Calculated properties

MgInGa14 (Amm2) / DFT (r2SCAN) / absorption of a small sphere in water (400 to 700 nm): 3.4 μm²/μm³ / absorption of a small sphere in water (700 to 1350 nm): 0.88 μm²/μm³
Pd5Cu2Au (Immm) / DFT (r2SCAN) / absorption of a small sphere in water (400 to 700 nm): 18 μm²/μm³ / absorption of a small sphere in water (700 to 1350 nm): 4.1 μm²/μm³
MgHfIrGa (F-43m) / DFT (r2SCAN) / absorption of a small sphere in water (400 to 700 nm): 13 μm²/μm³ / absorption of a small sphere in water (700 to 1350 nm): 5.4 μm²/μm³
PdPtCuGa (Pmmm) / DFT (r2SCAN) / absorption of a small sphere in water (400 to 700 nm): 16 μm²/μm³ / absorption of a small sphere in water (700 to 1350 nm): 3.9 μm²/μm³
YWC2 (Pnma) / DFT (r2SCAN) / absorption of a small sphere in water (400 to 700 nm): 14 μm²/μm³ / absorption of a small sphere in water (700 to 1350 nm): 6.8 μm²/μm³
NpAm2O6 (P-3m1) / r2SCAN+U / absorption of a small sphere in water (400 to 700 nm): 7.3 μm²/μm³ / absorption of a small sphere in water (700 to 1350 nm): 16 μm²/μm³
NaZr2AsTe2 (R-3m) / r2SCAN+rVV10 / absorption of a small sphere in water (400 to 700 nm): 11 μm²/μm³ / absorption of a small sphere in water (700 to 1350 nm): 12 μm²/μm³
La2Cu4AgGe3 (P-4m2) / DFT (r2SCAN) / absorption of a small sphere in water (400 to 700 nm): 18 μm²/μm³ / absorption of a small sphere in water (700 to 1350 nm): 6.1 μm²/μm³
Sr5Al5Si (P-6m2) / DFT (r2SCAN) / absorption of a small sphere in water (400 to 700 nm): 17 μm²/μm³ / absorption of a small sphere in water (700 to 1350 nm): 4.7 μm²/μm³
Ti2PdAl (Cmmm) / DFT (r2SCAN) / absorption of a small sphere in water (400 to 700 nm): 17 μm²/μm³ / absorption of a small sphere in water (700 to 1350 nm): 5.0 μm²/μm³
BaIn2GaSn (Imm2) / DFT (r2SCAN) / absorption of a small sphere in water (400 to 700 nm): 12 μm²/μm³ / absorption of a small sphere in water (700 to 1350 nm): 4.4 μm²/μm³
MgAg5 (P-62m) / DFT (r2SCAN) / absorption of a small sphere in water (400 to 700 nm): 22 μm²/μm³ / absorption of a small sphere in water (700 to 1350 nm): 1.4 μm²/μm³
Ca2Zn6Si3 (P-62m) / DFT (r2SCAN) / absorption of a small sphere in water (400 to 700 nm): 7.5 μm²/μm³ / absorption of a small sphere in water (700 to 1350 nm): 4.8 μm²/μm³
Ag4GaSn (Imma) / DFT (r2SCAN) / absorption of a small sphere in water (400 to 700 nm): 13 μm²/μm³ / absorption of a small sphere in water (700 to 1350 nm): 3.6 μm²/μm³
RhCu7 (Fm-3m) / DFT (r2SCAN) / absorption of a small sphere in water (400 to 700 nm): 18 μm²/μm³ / absorption of a small sphere in water (700 to 1350 nm): 3.4 μm²/μm³
Ti2PdGe2 (C2/m) / DFT (r2SCAN) / absorption of a small sphere in water (400 to 700 nm): 15 μm²/μm³ / absorption of a small sphere in water (700 to 1350 nm): 5.2 μm²/μm³